DFT results

| formula | space group | functional | remark | enthalpy of formation [eV/atom] | measured |
|---|---|---|---|---|---|
| Mo6Nb5Ta | Immm, #71 | r2SCAN-L | doubtful: it includes the strain energy of another functional's geometry | -0.1 | - |
| NbTaV2C4 | C2/m | DFT-PBEsol | - | -0.6 | - |
| NbTiSnS6 | P3m1 | rev-vdW-DF2 | - | -1.0 | - |
| SnNi3 | Pmmn, #59 | DFT-PBEsol | - | -0.2 | SnNi3 (MgCd3 type, P63/mmc): formation enthalpy = -24.6 kcal/mol (298 K) |
| ZrSn3O | Pm-3m, #221 | DFT-PBEsol | - | -0.5 | - |
| Fe2RuCa3O9 | P4/mmm, #123 | vdW-DF-cx | doubtful: it includes the strain energy of another functional's geometry | -2.3 | - |
| Pt7Ni2 | Fmmm, #69 | SCAN+rVV10 | doubtful: it includes the strain energy of another functional's geometry | -0.1 | - |
| Al6CuNiPt2 | Amm2, #38 | DFT (LDA) | doubtful: it includes the strain energy of another functional's geometry | -0.6 | - |